Computed values

HfAgNiAl in P63mc by MACE-MPA-0 (machine-learned potential) → bulk modulus 129 GPa